{"compound": "zirconium tungsten carbide (ZrWC)", "space_group": "#156", "system": "V_{Zr}× center, 27-site supercell, all Δμ = 0 relative to the elemental phases", "method": "PET-OMat-S (machine-learned potential)", "formation energy [eV]": 4.4}
{"compound": "lanthanum yttrium aluminum oxide (LaYAl2O6)", "space_group": "#155", "system": "Al_{La}× center, 40-site supercell, all Δμ = 0 relative to the elemental phases", "method": "PET-OMat-S+D3(BJ) (machine-learned potential)", "formation energy [eV]": 4.8}
{"compound": "InGaPAs", "space_group": "#21", "system": "In_{Ga}× center, biaxially strained by -2.4% in the (110) plane (ordered-cell indices), supercell of 32 atoms, chemical potentials of the pure elements", "method": "r2SCAN meta-GGA", "remark": "doubtful: it includes the strain energy of another functional's geometry", "formation energy [eV]": 0.2}
{"compound": "Mg3AsSb", "space_group": "#25", "system": "V_{As}× center, 30-site supercell, all Δμ = 0 relative to the elemental phases", "method": "PET-OMat-S (machine-learned potential)", "formation energy [eV]": 2.9}
{"compound": "titanium niobium molybdenum nitride (TiNb2MoN4)", "space_group": "#156", "system": "Mo_{Nb}× center (site 2 of 2), 32-site supercell, all Δμ = 0 relative to the elemental phases", "method": "r2SCAN meta-GGA", "formation energy [eV]": 1.2}
{"compound": "InAlNSb", "space_group": "#160", "system": "In_{Al}× center, 28-site supercell, all Δμ = 0 relative to the elemental phases", "method": "GGA-PBEsol", "formation energy [eV]": 1.2}
{"compound": "titanium zirconium oxide (Ti3ZrO8)", "space_group": "#25", "system": "V_{Zr}× center, 48-site supercell, all Δμ = 0 relative to the elemental phases", "method": "DFT-LDA", "remark": "doubtful: it includes the strain energy of another functional's geometry", "formation energy [eV]": 14.1}
{"compound": "intermetallic TiCoGa5", "space_group": "#123", "system": "Ga_{i}× center, 28-site supercell, all Δμ = 0 relative to the elemental phases", "method": "GGA-PBE", "formation energy [eV]": 2.4}